First-principles data

Compound	Space group	System	Functional	ρ_acoustic/ρ_total for holes [%]	Density of states effective mass m*_d of holes from HSE06 bands [mₑ]
LiH	P63/mmc	carriers: holes	PBEsol, with HSE06's band energies	25	1.14